First-principles data

* layered hexagonal (held flat) AlN with Sr on 4.17% of the cation sites and Zr on 4.17% of the cation sites, stress-free, one quasi-random Al44Sr2Zr2N48 cell: HSE06 on r2SCAN+rVV10 geometries (remark: not checked against measurements) highest filled level relative to the wurtzite phase's (aligned at the anions) 0.62 eV, lowest empty level relative to the wurtzite phase's (aligned at the anions) -0.37 eV